Computed values

ordered Si0.5Sn0.5 (space group #216), +1% uniaxial strain along [111] by PBE0 (remark: doubtful: the step to a band edge, which was taken from another method's bands, may not hold here) => theoretical bandgap 1.60 eV